Ru2IrO6, (0001) film, about 8 Å thick ({111} on the underlying cubic axes) by rMS-RPBEl -> density of states within about 0.2 eV of the Fermi level 0.283 states/eV per atom
Zr2Pt3Se10 (C2/m), nanosheet, layer number N = 1 by r2SCAN+D3(BJ) (remark: doubtful) -> electron effective mass 0.45 electron masses
B2 TiRu by WC -> density of states within about 0.4 eV of the Fermi level 0.301 states/eV per atom
HfFeRhIn (F-43m), neutral Hf-on-In antisite, 32-atom cell by HSEsol -> density of states within about 0.4 eV of the Fermi level 0.466 states/eV per atom
Ba2Sb2As3P (P1) by GGA-PBEsol -> volume 28.1 Å³ per atom
LaNiCuSi2(100) (I-4m2), 6.1-Å-thick slab by HISS -> calculated band gap 0.00 eV
CdSnO3 (P21/m), (010) surface, 9.8 Å film by HSE -> ionization energy 6.84 eV
Co3Zn(110) (P4/mmm), 7.1-Å-thick slab by GGA-PBEsol -> density of states within about 0.2 eV of the Fermi level 1.214 states/eV per atom, spin polarisation near the Fermi level -67.55 %, largest spin moment on one atom 1.820 μB